First-principles data

PBEsol ΔSCF on r2SCAN+rVV10 geometries predicts that a surface O atom (bonded to 2 Hf, and to Hf of the adsorbate; 0.8 Å below the adsorbate-free surface's top heavy atom) beside reacted Hf(NEtMe)4 (turned into C12H33HfN4 (with H from the slab, on O)) on non-crystalline HfO2 carrying 6.7 OH per nm² of surface (adsorption density 0.42 nm⁻²) (remark: its lab check passed, but had no case like this; one small patch, and a learned potential made the glass; other products may be lower) has an O 1s core ionization energy (relative to the vacuum level of the surface with no adsorbate, calibrated using one experimental peak) of 534.57 eV and an O 1s binding energy shift relative to the substrate peak of 0.05 eV.